First-principles data

With DFT (PBEsol), we obtain for calcium nickel germanide (Ca2Ni3Ge2) [Pmma] (r2SCAN-optimized geometry with lattice parameters b < c < a) a ρ₀λ product along a (constant mean free path approximation) of 17.6 ×10⁻¹⁶ Ω m², a resistivity–mean free path product for transport along b, constant-λ approximation of 12.1 ×10⁻¹⁶ Ω m², a ρλ along the c axis at constant λ of 63.0 ×10⁻¹⁶ Ω m² and a ρ·λ (constant-MFP model, with ρ taken as 3/Tr σ) of 19.3 ×10⁻¹⁶ Ω m².

Calculations on calcium iridium silicide (CaIr3Si7) [R-3c] (r²SCAN geometry) with DFT (r2SCAN) yield a ρ₀λ product along a (constant mean free path approximation) of 26.7 ×10⁻¹⁶ Ω m², a ρλ along the c axis at constant λ of 49.0 ×10⁻¹⁶ Ω m² and a ρ·λ (constant-MFP model, with ρ taken as 3/Tr σ) of 31.5 ×10⁻¹⁶ Ω m².

With LAK, we obtain for Zr5ZnSb3 [P63/mcm] (r2SCAN structure) a ρ₀λ product along a (constant mean free path approximation) of 31.6 ×10⁻¹⁶ Ω m², a ρλ along the c axis at constant λ of 25.6 ×10⁻¹⁶ Ω m² and a ρ·λ (constant-MFP model, with ρ taken as 3/Tr σ) of 29.3 ×10⁻¹⁶ Ω m².

Calculations on LiRhIn2 intermetallic [Fm-3m] (r²SCAN geometry) with DFT (PBEsol) yield a ρ₀λ figure of merit in the constant-mean-free-path approximation of 9.45 ×10⁻¹⁶ Ω m².

With DFT (PBEsol), we obtain for yttrium copper germanide (YCu2Ge2) [I4/mmm] (r²SCAN geometry) a ρ₀λ product along a (constant mean free path approximation) of 17.9 ×10⁻¹⁶ Ω m², a ρλ along the c axis at constant λ of 15.2 ×10⁻¹⁶ Ω m² and a ρ·λ (constant-MFP model, with ρ taken as 3/Tr σ) of 16.9 ×10⁻¹⁶ Ω m².

With DFT (r2SCAN), we obtain for Hf2Hg intermetallic [I4/mmm] (r²SCAN geometry) (remark: the lattice has imaginary phonons at 295 K in one or more functionals) a ρ₀λ product along a (constant mean free path approximation) of 12.2 ×10⁻¹⁶ Ω m², a ρλ along the c axis at constant λ of 23.5 ×10⁻¹⁶ Ω m² and a ρ·λ (constant-MFP model, with ρ taken as 3/Tr σ) of 14.5 ×10⁻¹⁶ Ω m².

With r²SCAN + SOC, we obtain for BaIrIn4 intermetallic [Pmma] (r2SCAN-optimized geometry with lattice parameters b < c < a) a ρ₀λ product along a (constant mean free path approximation) of 37.1 ×10⁻¹⁶ Ω m², a resistivity–mean free path product for transport along b, constant-λ approximation of 21.1 ×10⁻¹⁶ Ω m², a ρλ along the c axis at constant λ of 40.6 ×10⁻¹⁶ Ω m² and a ρ·λ (constant-MFP model, with ρ taken as 3/Tr σ) of 30.3 ×10⁻¹⁶ Ω m².

Calculations on MnP-type nickel monosilicide with DFT (r2SCAN) (remark: not checked against measurements) yield a ρ₀λ product along a (constant mean free path approximation) of 10.6 ×10⁻¹⁶ Ω m², a resistivity–mean free path product for transport along b, constant-λ approximation of 13.1 ×10⁻¹⁶ Ω m², a ρλ along the c axis at constant λ of 14.6 ×10⁻¹⁶ Ω m² and a ρλ averaged over directions at constant λ of 12.6 ×10⁻¹⁶ Ω m².

Calculations on antiperovskite InLa3N (r²SCAN geometry) with DFT (PBEsol) (remark: without dispersion, so weakly bound layers or chains may lie too far apart) yield a ρ₀λ figure of merit in the constant-mean-free-path approximation of 21.1 ×10⁻¹⁶ Ω m².

With hybrid DFT (HSE06), we obtain for B2 RhTi [Pm-3m] (r²SCAN geometry) (remark: the lattice has imaginary phonons at 295 K in one or more functionals) a ρ₀λ figure of merit in the constant-mean-free-path approximation of 5.61 ×10⁻¹⁶ Ω m².

With LAK, we obtain for lithium zinc germanide (LiZnGe) [P-6m2] (r²SCAN geometry) a ρ₀λ product along a (constant mean free path approximation) of 20.2 ×10⁻¹⁶ Ω m², a ρλ along the c axis at constant λ of 51.8 ×10⁻¹⁶ Ω m² and a ρ·λ (constant-MFP model, with ρ taken as 3/Tr σ) of 25.3 ×10⁻¹⁶ Ω m².

Calculations on SrAu5 intermetallic [P6/mmm] with r²SCAN + SOC (remark: not checked against measurements) yield a ρ₀λ product along a (constant mean free path approximation) of 19.9 ×10⁻¹⁶ Ω m², a ρλ along the c axis at constant λ of 9.50 ×10⁻¹⁶ Ω m² and a ρλ averaged over directions at constant λ of 14.6 ×10⁻¹⁶ Ω m².

Calculations on fluorite-type Ga2Pt [Fm-3m] with DFT (PBEsol) (remark: not checked against measurements) yield a ρ₀λ figure of merit in the constant-mean-free-path approximation of 8.08 ×10⁻¹⁶ Ω m².

With LAK, we obtain for β-Sn4Ir (r²SCAN geometry) a ρ₀λ product along a (constant mean free path approximation) of 20.6 ×10⁻¹⁶ Ω m², a ρλ along the c axis at constant λ of 31.4 ×10⁻¹⁶ Ω m² and a ρ·λ (constant-MFP model, with ρ taken as 3/Tr σ) of 23.2 ×10⁻¹⁶ Ω m².

With r²SCAN + SOC, we obtain for Zr5Al4 intermetallic [P6_3/mcm] (r²SCAN geometry) a ρ₀λ product along a (constant mean free path approximation) of 29.6 ×10⁻¹⁶ Ω m², a ρλ along the c axis at constant λ of 11.9 ×10⁻¹⁶ Ω m² and a ρ·λ (constant-MFP model, with ρ taken as 3/Tr σ) of 19.8 ×10⁻¹⁶ Ω m².

Calculations on lutetium ruthenium germanide (Lu3Ru2Ge3) [Cmcm] (r2SCAN-optimized geometry with lattice parameters a < b < c) with DFT (PBEsol) yield a ρ₀λ product along a (constant mean free path approximation) of 21.0 ×10⁻¹⁶ Ω m², a resistivity–mean free path product for transport along b, constant-λ approximation of 39.8 ×10⁻¹⁶ Ω m², a ρλ along the c axis at constant λ of 48.7 ×10⁻¹⁶ Ω m² and a ρ·λ (constant-MFP model, with ρ taken as 3/Tr σ) of 32.2 ×10⁻¹⁶ Ω m².

With DFT (r2SCAN), we obtain for lutetium palladium germanide (LuPd2Ge) [Pnma] (DFT structure at the r2SCAN level, a axis longest and c shortest) a ρ₀λ product along a (constant mean free path approximation) of 41.3 ×10⁻¹⁶ Ω m², a resistivity–mean free path product for transport along b, constant-λ approximation of 21.7 ×10⁻¹⁶ Ω m², a ρλ along the c axis at constant λ of 43.2 ×10⁻¹⁶ Ω m² and a ρ·λ (constant-MFP model, with ρ taken as 3/Tr σ) of 32.1 ×10⁻¹⁶ Ω m².

Calculations on Bi2Te3-type diindium tritelluride [R-3m] (r²SCAN geometry) with DFT (PBEsol) (remark: without dispersion, so weakly bound layers or chains may lie too far apart) yield a ρ₀λ product along a (constant mean free path approximation) of 65.5 ×10⁻¹⁶ Ω m², a ρλ along the c axis at constant λ of 30.4 ×10⁻¹⁶ Ω m² and a ρ·λ (constant-MFP model, with ρ taken as 3/Tr σ) of 47.3 ×10⁻¹⁶ Ω m².

Calculations on ScAu4 intermetallic [I4/m] (r²SCAN geometry) with DFT (PBEsol) yield a ρ₀λ product along a (constant mean free path approximation) of 17.0 ×10⁻¹⁶ Ω m², a ρλ along the c axis at constant λ of 16.9 ×10⁻¹⁶ Ω m² and a ρ·λ (constant-MFP model, with ρ taken as 3/Tr σ) of 16.9 ×10⁻¹⁶ Ω m².

Calculations on Pd2Be intermetallic [I4/mmm] with DFT (r2SCAN) (remark: not checked against measurements) yield a ρ₀λ product along a (constant mean free path approximation) of 8.69 ×10⁻¹⁶ Ω m², a ρλ along the c axis at constant λ of 10.0 ×10⁻¹⁶ Ω m² and a ρλ averaged over directions at constant λ of 9.09 ×10⁻¹⁶ Ω m².

Calculations on cadmium palladium oxide (CdPd3O4) [Pm-3n] (r²SCAN geometry) with r²SCAN + SOC (remark: it has a gap, or nearly one, in some functional, so may be no metal) yield a ρ₀λ figure of merit in the constant-mean-free-path approximation of 127 ×10⁻¹⁶ Ω m².

Calculations on aluminium diboride (AlB2) [P6/mmm] (r²SCAN geometry) with DFT (r2SCAN) yield a ρ₀λ product along a (constant mean free path approximation) of 11.2 ×10⁻¹⁶ Ω m², a ρλ along the c axis at constant λ of 6.73 ×10⁻¹⁶ Ω m² and a ρ·λ (constant-MFP model, with ρ taken as 3/Tr σ) of 9.15 ×10⁻¹⁶ Ω m².

With r²SCAN (VASP), we obtain for CrB-type niobium monoboride [Cmcm] (remark: not checked against measurements) a ρ₀λ product along a (constant mean free path approximation) of 19.1 ×10⁻¹⁶ Ω m², a resistivity–mean free path product for transport along b, constant-λ approximation of 12.8 ×10⁻¹⁶ Ω m², a ρλ along the c axis at constant λ of 12.7 ×10⁻¹⁶ Ω m² and a ρλ averaged over directions at constant λ of 14.3 ×10⁻¹⁶ Ω m².

Calculations on SrPdGa3 intermetallic [Cmcm] (r²SCAN geometry, c < a < b setting) with r²SCAN + SOC yield a ρ₀λ product along a (constant mean free path approximation) of 20.3 ×10⁻¹⁶ Ω m², a resistivity–mean free path product for transport along b, constant-λ approximation of 27.0 ×10⁻¹⁶ Ω m², a ρλ along the c axis at constant λ of 19.2 ×10⁻¹⁶ Ω m² and a ρ·λ (constant-MFP model, with ρ taken as 3/Tr σ) of 21.7 ×10⁻¹⁶ Ω m².

With DFT (PBEsol), we obtain for ε-TiH2 [I4/mmm] (r2SCAN structure) a ρ₀λ product along a (constant mean free path approximation) of 15.1 ×10⁻¹⁶ Ω m², a ρλ along the c axis at constant λ of 13.8 ×10⁻¹⁶ Ω m² and a ρ·λ (constant-MFP model, with ρ taken as 3/Tr σ) of 14.7 ×10⁻¹⁶ Ω m².

With DFT (r2SCAN), we obtain for CrB-type calcium monosilicide [Cmcm] (r²SCAN geometry, c < a < b setting) a ρ₀λ product along a (constant mean free path approximation) of 31.5 ×10⁻¹⁶ Ω m², a resistivity–mean free path product for transport along b, constant-λ approximation of 53.3 ×10⁻¹⁶ Ω m², a ρλ along the c axis at constant λ of 21.6 ×10⁻¹⁶ Ω m² and a ρ·λ (constant-MFP model, with ρ taken as 3/Tr σ) of 31.0 ×10⁻¹⁶ Ω m².

With hybrid DFT (HSE06), we obtain for La6Ge3I5 [C2/m] (r2SCAN-optimized geometry with lattice parameters b < c < a) (remark: without dispersion, so weakly bound layers or chains may lie too far apart) a ρ·λ (constant-MFP model, with ρ taken as 3/Tr σ) of 73.5 ×10⁻¹⁶ Ω m².

Calculations on Bi4I [C2/m] (r2SCAN structure, axes b < c < a) with DFT (r2SCAN) (remark: without dispersion, so weakly bound layers or chains may lie too far apart) yield a ρ·λ (constant-MFP model, with ρ taken as 3/Tr σ) of 62.8 ×10⁻¹⁶ Ω m².

With DFT (r2SCAN), we obtain for L12 In3Y (remark: not checked against measurements) a ρ₀λ figure of merit in the constant-mean-free-path approximation of 11.3 ×10⁻¹⁶ Ω m².

Calculations on tetragonal Nb5Ge3 (r²SCAN geometry) with DFT (r2SCAN) yield a ρ₀λ product along a (constant mean free path approximation) of 20.3 ×10⁻¹⁶ Ω m², a ρλ along the c axis at constant λ of 26.3 ×10⁻¹⁶ Ω m² and a ρ·λ (constant-MFP model, with ρ taken as 3/Tr σ) of 21.9 ×10⁻¹⁶ Ω m².

With LAK, we obtain for B2 YAu [Pm-3m] (r2SCAN structure) a ρ₀λ figure of merit in the constant-mean-free-path approximation of 12.0 ×10⁻¹⁶ Ω m².

With r²SCAN + SOC, we obtain for B2 RhSc [Pm-3m] (r²SCAN geometry) a ρ₀λ figure of merit in the constant-mean-free-path approximation of 17.9 ×10⁻¹⁶ Ω m².